At the GGA-PBEsol level, NaNbO2 (P63/mmc) shows a Γ-point frequency of the computational cell's topmost phonon branch of 685.0 cm^-1.
At the PET-MAD-S 1.6 (machine-learned potential) level, orthorhombic TiZr₂Ag (Cmmm, no. 65) shows a Γ-point frequency of the computational cell's topmost phonon branch of 205.4 cm^-1.
At the SevenNet-l3i5 (machine-learned potential) level, B1-MoN (Fm-3m) shows a Γ-point frequency of the computational cell's topmost phonon branch of 307.3 cm^-1.
According to r²SCAN+D4, NiAs-type magnesium sulfide (P6₃/mmc, no. 194) has a Γ-point frequency of the computational cell's topmost phonon branch of 420.9 cm^-1.
According to Stillinger-Weber (force field), orthorhombic ordered HgSe₀.₂₅S₀.₇₅ (Amm2, no. 38) has a Γ-point frequency of the computational cell's topmost phonon branch of 441.5 cm^-1 and a mixing energy relative to HgS and HgSe in the P42/mnm structure of 5.736 meV atom⁻¹.
According to MACE-MPA-0 (machine-learned potential), tetragonal FeBe₃ (P4/mmm, no. 123) (remark: not the ground state) has a Γ-point frequency of the computational cell's topmost phonon branch of 579.0 cm^-1.
At the rVV10 level, monoclinic PoSe₂ (C2/m, no. 12) shows a Γ-point frequency of the computational cell's topmost phonon branch of 159.5 cm^-1.
At the r²SCAN level, Fr2K2OCl2 (I4/mmm) shows a Γ-point frequency of the computational cell's topmost phonon branch of 266.1 cm^-1.